Computed values

## InGaZnO4 (amorphous, low density, 4.75 g/cm³), O atom (neighbours Ga at 1.87 Å (which has 3 O), Zn at 1.93 Å (4 O), In at 2.19 Å (5 O), In at 2.63 Å (4 O); 2.85 Å from the defect) at an O vacancy (charge +1; the missing O was bonded to 2 In and 1 Ga; nearest metals Ga at 1.8 Å, In at 2.1 Å, Zn at 3.3 Å, In at 3.5 Å and In at 3.7 Å)
LAK on r²SCAN geometries results
remark: not checked against measurements; a learned potential made the glass; this form is never the stable one in HSE06
isotropic hyperfine interaction constant of the ¹⁷O nucleus: -95.0 MHz
smallest-magnitude ¹⁷O A-tensor principal component: -79.0 MHz
¹⁷O hyperfine principal value (intermediate in magnitude): -80.0 MHz
largest-magnitude principal value of the ¹⁷O hyperfine tensor: -128 MHz